Formula & Space group & Case & Functional & Density of states within about 0.4 eV of the Fermi level [states/eV per atom] \\
\hline
NbMo3S8 & Pmm2 & P substituting for S (site 1 of 4), 1 in 16 & PBE+D3(BJ) & 0.293 \\